formula, system, functional, remark, result
Ru(Me-amd)(CO) adsorbed on Ru(10-15), "Me-amd: N,N'-dimethylacetamidinate", rev-vdW-DF2, this method missed its lab check, "formation energy with Ru(s), CH4(g), NH3(g), H2O(g) and H2(g) as reference species 3.26 eV"
Al(CH3)3I adsorbed on Mo(110), -, r2SCAN+rVV10//rev-vdW-DF2, "the same calculation in rev-vdW-DF2 missed its lab check; an adsorbate has partly split; a pose with a barely broken bond is lower; some starts fell apart, so it may be short-lived", "reaction energy to form it from solid aluminum and gaseous CH4, HI and H2 -1.48 eV"
N on O's site in amorphous InGaZnO4 of low density (5.53 g/cm³), "at an O site originally bonded to Ga at 1.88 Å, Zn at 1.96 Å, Zn at 2.03 Å, Zn at 2.12 Å, Fermi level at the conduction band minimum, against ½N2 and ½O2", HSE06 (relaxed in HSE06), "a learned potential made the glass; not checked against measurements, and a related check on crystals missed; one site in one model; includes a lasting rearrangement of the glass", "E_form, charge state +1 4.94 eV; E_form, charge state 0 4.61 eV"
adsorbed Al(CH3)Cl on Rh(211), -, RPBE//rev-vdW-DF2, "the same calculation in rev-vdW-DF2 missed its lab check; some starts fell apart, so it may be short-lived", "reaction energy to form it from solid aluminum and gaseous CH4, HCl and H2 -2.01 eV"
adsorbed Al atom on Ir(111), -, rev-vdW-DF2, this method missed its lab check, formation energy with respect to Al(s) -1.25 eV